First-principles data

| Compound | Space group | Case | Functional | Result |
|---|---|---|---|---|
| SnPt2La5 | Fmmm, No. 69 | Y_{La} (3-fold site), 1 out of 20 | PBEsol | substitutional energy -0.1 eV |
| AgAuZr2 | P4mm, No. 99 | (110)-oriented surface, thickness t = 7.4 Å | optB88-vdW | electronic density of states near the Fermi level (within about 0.2 eV) 0.954 states/eV per atom |